An O atom (bonded to 2 In and 2 Zn at 1.90 to 2.21 Å) in low-density a-InGaZnO4 model with ρ = 5.53 g·cm⁻³ (no defects, quench #2) was studied in HSE06 on r2SCAN geometries (remark: such values missed their lab check; a learned potential made the glass), where its quadrupole coupling C_Q of ¹⁷O equals -1.51 MHz.

the splitting of the Ta–N bond of TaO(OH)2-NHTaO(OH)2 (a molecular model of the oxidised surface of tantalum nitride) on reaction with HF in water (3 additional explicit H₂O, etchant at 1 mol L⁻¹, path starting with binding of the new group at the metal center) was studied in ωB97M-V/SMD//B3LYP-D4 (remark: this method missed its lab check; includes the metal's uptake of water; the metal may hold too few waters; forms with a further bridge, which can be much lower, were left out), where its electronic energy of the reactant complex relative to the separated reactants equals -178.3 kJ/mol, its electronic energy of the first transition state relative to the separated reactants (Ta-F forms and H transfer) equals -41.5 kJ/mol, its electronic energy of the intermediate relative to the separated reactants (with the bond whole and a new group other than water on the metal) equals -147.5 kJ/mol, its electronic energy of the second transition state relative to the separated reactants (Ta-N breaks) equals -3.2 kJ/mol and its electronic energy of the product complex relative to the separated reactants equals -263.3 kJ/mol.

F at the fcc Rh Σ5 (310)[001] symmetric tilt GB (Γ = 1/0.91 atoms/nm²) was studied in PBEsol (remark: the same calculation in r2SCAN missed its lab check), where its segregation energy from a substitutional site in bulk Rh (negative if bound) (most stable site) equals -1.56 eV.

a single nitrogen solute atom on a substitutional site 0.3 Å below the (10-11) surface of ruthenium (off-site relaxation of N) was studied in rev-vdW-DF2 (remark: this method missed its lab check on pure metals), where its substitution energy (N taken from gaseous NH3 minus 3/2 H2, Ru returned to solid Ru) equals 1.17 eV and its segregation energy (from the like site 4.4 Å deep, negative if this site is favored) equals -2.90 eV.

Within r2SCAN+rVV10, the reaction nPrCOOH → C4H7O2* + H* (by O-H scission; nPrCOOH = butanoic acid) on amorphous HfO2 with 6.7 OH per nm² (1.19 nm² cell) (remark: not checked against measurements; one patch of a glass that a learned potential made; other bonds change too) is found to have a reaction energy (from the separated reactants to the adsorbed products) of -1.73 eV.

An In atom (neighbours O at 2.10, 2.12, 2.28, 2.32 and 2.34 Å; H at 1.82 Å; nearest metal In at 3.15 Å; 1.81 Å from the defect) at an O vacancy holding one H (charge -1; as H on metal; the missing O was bonded to 3 In and 1 Ga; nearest metals In at 1.8 Å, In at 2.4 Å, Ga at 2.6 Å, In at 3.5 Å and In at 3.6 Å) in amorphous In-Ga-Zn-O (In:Ga:Zn = 2:1:1) was studied in HSE06 on r2SCAN geometries (remark: such values missed their lab check, which had only other elements; a learned potential made the glass; it may ionize in a larger cell; metals trap two of the electrons, and in HSE06 such forms are almost never as stable as charge +1; includes a lasting rearrangement of the glass), where its quadrupole coupling C_Q of ¹¹⁵In equals -294 MHz and its field-gradient asymmetry η equals 0.88.

Zr-doped zinc-blende AlN (12.5% of cation sites) with 4.17% compensating cation vacancies (fully relaxed Al40Zr6N48 supercell, one special quasi-random structure) was studied in LDA (remark: not checked against measurements), where its energy relative to the wurtzite phase equals 84.0 meV per formula unit.

One impact of a neutral 25 eV Ar atom on Si(100)-(2×1) with Br-saturated dimers (1 Br on each dimer Si) (incident along the normal, aimed at a point 0.1 Å from the highest Si atom, on a line that passes 0.77 Å from Br 2.1 Å above the top and 0.10 Å from Si at the top, slab at 0 K) was studied in r2SCAN molecular dynamics (remark: one trajectory, not a mean), where its kinetic energy of the atoms that stay (at the run's end, after 570 fs) equals 4.38 eV, its gain in potential energy (at the run's end, after 570 fs) equals 9.62 eV and its energy carried off by the damping that stands for the surrounding solid (at the run's end, after 570 fs) equals 6.52 eV.

Within harmonic transition-state theory on rev-vdW-DF2, the reaction Ti(N(CH3)2)(Cp)* → Ti(Cp)* + N(CH3)2* on Si-terminated C49-TiSi2(021) (axes a < c < b) (remark: this method missed its lab check on barriers; no saddle was found on the path) is found to have a log10 of the forward rate constant in s⁻¹ (200 °C) of 11.8, a log10 of the forward rate constant in s⁻¹ (300 °C) of 12.2, a log10 of the forward rate constant in s⁻¹ (400 °C) of 12.6 and a log10 of the backward rate constant in s⁻¹ (300 °C, per site at unit coverages) of 4.4.

Tricarbonyl(cycloheptatriene)molybdenum adsorbed on a full inhibitor layer of acetic acid (bound by AcOH + OH* → C2H3O2* + H2O; 3.4 per nm²) on non-crystalline SiO2 with 4.1 surface OH groups per square nanometer (10 Pa gas pressure, 1.45 nm² cell) was studied in transition-state theory on HSE06-D3(BJ)//r2SCAN+rVV10 (remark: not checked against measurements; one patch of a glass that a learned potential made; the slab has a lower form; with estimated vibrations), where its log10 of the equilibrium fractional coverage by the intact molecule, ignoring reactions (250 °C) equals -7.4.

bcc strontium (r²SCAN geometry) was studied in LAK + Boltzmann transport with a constant relaxation time (remark: the same calculation in r2SCAN missed its lab check on Hall coefficients for a constant mean free path), where its ordinary weak-field Hall coefficient at 295 K (negative if electron-like) equals 8.83 ×10⁻¹⁰ m³/C.

the reaction 2 Ni(acac)2(g) + SiHCl3(g) + 3 H2(g) → Ni2Si(s) + 4 CH3C(O)CHCCH2(g) + 3 HCl(g) + 4 H2O(g) (acac: acetylacetonate) was studied in r2SCAN+rVV10//rev-vdW-DF2 (remark: this method missed its lab check, putting depositions too far uphill), where its electronic reaction energy equals 8.38 eV, its reaction free energy with each gas at 1 bar (200 °C) equals 3.52 eV, its reaction free energy with each gas at 1 bar (300 °C) equals 2.55 eV and its reaction free energy with each gas at 1 bar (400 °C) equals 1.58 eV.